Computed values

We ran HSE06 on r²SCAN geometries on an O atom (bonded to 3 In and 1 Zn; 2.97 Å from the defect) at an O vacancy holding one H (charge -1; as H on metal; the missing O was bonded to 2 In and 2 Zn; nearest metals In at 1.7 Å, Zn at 1.9 Å, Zn at 2.0 Å, Zn at 2.6 Å and Zn at 3.3 Å) in amorphous In-Ga-Zn oxide (In:Ga:Zn = 1:1:2) (remark: such values missed their lab check; a learned potential made the glass; it may ionize in a larger cell; metals trap two of the electrons, and in HSE06 such forms are almost never as stable as charge +1; includes a lasting rearrangement of the glass) and found that its ¹⁷O quadrupole coupling C_Q (eQV_zz/h) is -2.20 MHz.

When an O atom (bonded to 1 In, 1 Ga and 2 Zn; 2.72 Å from the defect) at interstitial H (charge -1; as H on metal; nearest metals In at 1.9 Å, In at 2.0 Å, Ga at 2.7 Å, Ga at 2.8 Å and Zn at 3.0 Å) in InGaZnO4 quenched into the amorphous state at 3 K ps⁻¹ is calculated with DFT (r2SCAN) (remark: such values missed their lab check; a learned potential made the glass; usually not the lowest form at this charge), the ¹⁷O quadrupole coupling C_Q (eQV_zz/h) is -3.52 MHz and the electric-field-gradient (EFG) asymmetry η is 0.86.

We ran LAK on r²SCAN geometries on an O atom (bonded to 1 In and 2 Zn; 3.80 Å from the defect) at interstitial H (charge -1; as H on metal; nearest metals Zn at 1.6 Å, In at 2.0 Å, Zn at 3.0 Å, Ga at 3.1 Å and Zn at 3.2 Å) in amorphous In-Ga-Zn oxide (In:Ga:Zn = 5:1:6) (remark: such values missed their lab check; a learned potential made the glass; usually not the lowest form at this charge) and found that its ¹⁷O quadrupole coupling C_Q (eQV_zz/h) is -3.08 MHz.

We ran HSE06 on r²SCAN geometries on an O atom (bonded to 3 In and 1 Ga; 3.58 Å from the defect) at an O vacancy (charge 0; the missing O was bonded to 4 In; nearest metals In at 1.7 Å, In at 2.1 Å, In at 2.5 Å, In at 2.6 Å and Ga at 3.8 Å) in a-In-Ga-O (cation ratio In:Ga = 1:1) (remark: such values missed their lab check; a learned potential made the glass; includes a lasting rearrangement of the glass) and found that its ¹⁷O quadrupole coupling C_Q (eQV_zz/h) is 1.51 MHz.

We ran r²SCAN with semicore states on an O atom (bonded to 2 In, 1 Ga and 1 Zn at 1.96 to 2.25 Å) in amorphous 2:2:1 indium-gallium-zinc oxide (no defects, quench #3) (remark: such values missed their lab check; a learned potential made the glass) and found that its ¹⁷O quadrupole coupling C_Q (eQV_zz/h) is 3.61 MHz.

When an O atom (bonded to 3 Ga at 1.86 to 1.90 Å) (the 2nd highest in coupling of 3 such) in amorphous Ga-Zn oxide (Ga:Zn = 5:1) (defect-free, quenched sample 2) is calculated with LAK on r²SCAN geometries (remark: such values missed their lab check; a learned potential made the glass), the ¹⁷O quadrupole coupling C_Q (eQV_zz/h) is 4.90 MHz.

We ran LAK on r²SCAN geometries on an O atom (bonded to 1 In and 2 Ga; 3.71 Å from the defect) at interstitial H (charge -1; as H on metal; nearest metals Zn at 1.6 Å, Ga at 2.2 Å, Zn at 2.7 Å, Ga at 2.9 Å and In at 3.0 Å) in amorphous 1:3:2 indium-gallium-zinc oxide (remark: such values missed their lab check; a learned potential made the glass; usually not the lowest form at this charge) and found that its ¹⁷O quadrupole coupling C_Q (eQV_zz/h) is 5.41 MHz.

We ran DFT (r2SCAN) on an O atom (bonded to 2 Ga and 1 Zn; to 1 Ga and 2 Zn without the defect; 1.95 Å from the defect) at an O vacancy holding two H (charge +2; as one H on metal and a hydroxyl; the missing O was bonded to 2 Ga and 1 Zn; nearest metals Ga at 1.7 Å, Ga at 2.1 Å, Zn at 2.2 Å, Zn at 3.3 Å and Zn at 3.5 Å) in a-Ga-Zn-O (cation ratio Ga:Zn = 1:1) (remark: such values missed their lab check; a learned potential made the glass) and found that its ¹⁷O quadrupole coupling C_Q (eQV_zz/h) is 4.35 MHz and its electric-field-gradient (EFG) asymmetry η is 0.59.

When an O atom (bonded to 2 In, 1 Ga and 1 Zn at 1.90 to 2.31 Å) in amorphous In-Ga-Zn oxide (In:Ga:Zn = 3:1:2) (defect-free, quenched sample 5) is calculated with HSE06 on r²SCAN geometries (remark: such values missed their lab check; a learned potential made the glass), the ¹⁷O quadrupole coupling C_Q (eQV_zz/h) is -3.26 MHz.

We ran LAK on r²SCAN geometries on an O atom (bonded to 2 In and 2 Zn; to 3 In and 1 Zn without the defect; 2.99 Å from the defect) at an O vacancy holding one H (charge +1; as H on metal; the missing O was bonded to 4 Zn; nearest metals Zn at 2.1 Å, Zn at 2.3 Å, Zn at 2.4 Å, Zn at 2.6 Å and Zn at 3.3 Å) in amorphous In-Ga-Zn oxide (In:Ga:Zn = 1:1:4) (remark: such values missed their lab check; a learned potential made the glass; includes a lasting rearrangement of the glass) and found that its ¹⁷O quadrupole coupling C_Q (eQV_zz/h) is -1.93 MHz.

When an O atom (neighbours Ga at 1.91 Å (which has 5 O), Ga at 1.93 Å (5 O), In at 2.13 Å (5 O); 3.03 Å from the defect) at an O vacancy (charge 0; the missing O was bonded to 1 In and 2 Ga; nearest metals Ga at 2.0 Å, In at 2.0 Å, Ga at 2.7 Å, Ga at 3.2 Å and In at 3.5 Å) in amorphous In-Ga oxide (In:Ga = 3:1) is calculated with DFT (r2SCAN) (remark: such values missed their lab check; a learned potential made the glass), the ¹⁷O quadrupole coupling C_Q (eQV_zz/h) is 3.58 MHz and the electric-field-gradient (EFG) asymmetry η is 0.63.

We ran HSE06 on r²SCAN geometries on an O atom (bonded to 1 In, 1 Ga and 1 Zn; 3.64 Å from the defect) at interstitial H (charge +1; as a hydroxyl; nearest metals Ga at 2.4 Å, Ga at 2.6 Å, In at 2.6 Å, Ga at 2.8 Å and Ga at 2.9 Å) in amorphous 1:4:1 indium-gallium-zinc oxide (remark: such values missed their lab check; a learned potential made the glass; includes a lasting rearrangement of the glass) and found that its ¹⁷O quadrupole coupling C_Q (eQV_zz/h) is 3.90 MHz.